## an O vacancy with added F near the interface of monoclinic HfO2(001) on amorphous SiO2, 0.8 Å into the monoclinic HfO2 from interface 2
HISS results
remark: one site in one model; a lower state of another sort isn't counted; not checked against measurements
passivation reaction energy (negative if exothermic) exchanging atoms with F2 molecules (Fermi level at mid-gap of monoclinic HfO2): -5.71 eV
passivation reaction energy (negative if exothermic) from HF, releasing 1/2 H2 (Fermi level at mid-gap of monoclinic HfO2): -2.67 eV

## an N dangling bond (backed by three Ga) with added F near the interface of HfO2 on GaN(0001), 1.2 Å into the GaN from interface 2, the N face, (000-1), of GaN against HfO2
HISS results
remark: one site in one model; the site was built around H, so may be tight; a lower structure may be missing; the passivant doesn't stay bonded at the defect; the defect moves or rebonds away from this site; its depth differs with its charge; not checked against measurements
final-minus-initial energy of the passivation reaction, exchanging atoms with molecular F2, at EF = Ev + Eg/2 of GaN: -2.51 eV
passivation reaction energy (negative if exothermic) from HF, releasing 1/2 H2, Fermi level at mid-gap of GaN: 0.53 eV

## W substituting for Ga, with F added, near the a-HfO2/a-InGaZnO4 interface, 6.1 Å into the a-InGaZnO4 from interface 1
HISS results
remark: one site in one model; includes a wider rearrangement of the stack; an unsure charge correction; not checked against measurements
reaction energy of passivation with F2 as the atomic reservoir, EF at midgap of amorphous InGaZnO4 (negative if exothermic): -1.45 eV
reaction energy of passivation by HF with release of 1/2 H2, Fermi level at midgap of amorphous InGaZnO4 (negative = exothermic): 1.59 eV

## fluorine–oxygen-vacancy complex in the vicinity of the Ge(001)–Al2O3 interface, interface 1 (upper Ge(001) against Al2O3) + 0.4 Å into a-Al2O3
HISS results
remark: one site in one model; includes a wider rearrangement of the stack; not checked against measurements
defect passivation energy with chemical potentials set by F2 molecules (Fermi energy at Ge midgap, negative if exothermic): -3.57 eV
ΔE_rxn for passivation (HF in, 1/2 H2 out, EF at Ge midgap, neg. = exothermic): -0.52 eV